Computed values

rhombohedral Sc3AlO6 (R-3, No. 148), temperature: 300 / DFT (r2SCAN) / lattice thermal conductivity along [001] at 300 K obtained by solving the BTE with r2SCAN force constants: 15.66 W/(m K)